cubic NiAl (nickel monoaluminide) (Pm-3m, #221), atomic oxygen adsorbed on the (110) surface, (5 4 -1) stepped surface, unreconstructed, step direction [1-11], terrace width 10.5 Å, one O every 9.9 Å along the step, O at the step bonding to 1 edge Al, 1 Al at the step base and 1 edge Ni by PBEsol (remark: converged only to about 0.04 eV) -> change in the work function from the clean surface's 0.05 eV